First-principles data

Within DFT-PBEsol, Br6 K2 Rb1 Sc1 [R3, #146] is found to have a wavenumber of the lowest-lying optical phonon at the Brillouin zone centre (negative if imaginary) of 36.85 1/cm, a direction-averaged optical dielectric constant of 2.897, a directionally averaged long-wavelength refractive index of 1.702 and a signed birefringence (n$_ε$ − n$_ω$) of -0.001.
Hg1 Se2 Te1 Zn2 [Cm, #8] (under +1.5% shear between [100] and [010]) was studied in PET-MAD-S 1.6 (machine-learned potential), where its wavenumber of the lowest-lying optical phonon at the Brillouin zone centre (negative if imaginary) equals 26.56 1/cm.
Within HSE06+D3, Al1 As1 Ge1 Se1 [P3m1, #156] (same cell size and shape as AlAsSiSe) is found to have a wavenumber of the lowest-lying optical phonon at the Brillouin zone centre (negative if imaginary) of 63.12 1/cm.
Ag1 Br5 Ca2 [C2/c, #15] was studied in DFT-r2SCAN, where its wavenumber of the lowest-lying optical phonon at the Brillouin zone centre (negative if imaginary) equals -32.18 1/cm, its direction-averaged optical dielectric constant equals 3.789 and its directionally averaged long-wavelength refractive index equals 1.946.
Within DFT-PBEsol, Cu3 O4 Sr1 [Cmmm, #65] (-1.5% axial strain in the [010] direction) (remark: doubtful) is found to have a wavenumber of the lowest-lying optical phonon at the Brillouin zone centre (negative if imaginary) of 123.0 1/cm.
Bi2 Ga2 In1 P1 [I$\bar{4}$m2, #119] was studied in PET-OMat-S (machine-learned potential), where its wavenumber of the lowest-lying optical phonon at the Brillouin zone centre (negative if imaginary) equals 23.89 1/cm.
Within GFN1-xTB (tight binding), Hg1 W8 [I4/mmm, #139] is found to have a wavenumber of the lowest-lying optical phonon at the Brillouin zone centre (negative if imaginary) of 52.94 1/cm.
Al1 Fe1 Mn1 W1 [F$\bar{4}$3m, #216] was studied in SevenNet-0 (machine-learned potential), where its wavenumber of the lowest-lying optical phonon at the Brillouin zone centre (negative if imaginary) equals 139.1 1/cm.
Within r2SCAN+D3(BJ), Hf2 S1 Se7 Ti2 [P3m1, #156] (+2% (0001) biaxial strain) is found to have a wavenumber of the lowest-lying optical phonon at the Brillouin zone centre (negative if imaginary) of 16.34 1/cm.
Within DFT-PBEsol, FeSi-type RuSi [P213] (+1% uniaxial strain along [110]) is found to have a wavenumber of the lowest-lying optical phonon at the Brillouin zone centre (negative if imaginary) of 162.7 1/cm.
Sr2MgMoO6 [P-1] was studied in DFT-PBEsol, where its wavenumber of the lowest-lying optical phonon at the Brillouin zone centre (negative if imaginary) equals 28.06 1/cm.
Within PET-OMAD-S (machine-learned potential), Hf4 Pd1 Pt1 [P4/mmm, #123] (+1.2% axial strain in the [001] direction) is found to have a wavenumber of the lowest-lying optical phonon at the Brillouin zone centre (negative if imaginary) of 62.02 1/cm.
Within DFT-PBEsol, tetragonal zirconia (-2% axial strain in the [001] direction) is found to have a wavenumber of the lowest-lying optical phonon at the Brillouin zone centre (negative if imaginary) of 135.9 1/cm, a κ$_l$,avg (300 K) of 6.738 W m-1 K-1, a phonon thermal conductivity perpendicular to the c-axis at 300 K of 7.431 W m-1 K-1, a lattice thermal conductivity in the c direction at 300 K of 5.352 W m-1 K-1 and an average lattice thermal conductivity of the isotopically pure crystal at 300 K of 6.766 W m-1 K-1. As measured, unstrained ZrO2 (P42/nmc) has a thermal conductivity of 2.3 W/(m K) (TZP ceramic). As measured, unstrained ZrO2 (tetragonal, P42/nmc) has a thermal conductivity of 2.5 W/(m K) (ceramic, 293 K, Y2O3-stabilised (Y-TZP)).
Within DFT-r2SCAN, beryllium oxide [Pm$\bar{3}$n, #223] is found to have a wavenumber of the lowest-lying optical phonon at the Brillouin zone centre (negative if imaginary) of 334.7 1/cm, a κ$_l$,avg (300 K) of 62.53 W m-1 K-1 and an average lattice thermal conductivity of the isotopically pure crystal at 300 K of 62.66 W m-1 K-1. When BeO (beryllia, P63mc) is measured, the thermal conductivity is 260 W/(m K) (298 K).
Within DFT-r2SCAN, D019 Fe3Ga [P63/mmc] (-1.6% biaxial strain in the (10-10) plane) is found to have a wavenumber of the lowest-lying optical phonon at the Brillouin zone centre (negative if imaginary) of -102.1 1/cm.
Cu3 In2 K1 P2 [R$\bar{3}$m, #166] was studied in PET-OMAD-S (machine-learned potential), where its wavenumber of the lowest-lying optical phonon at the Brillouin zone centre (negative if imaginary) equals 40.90 1/cm.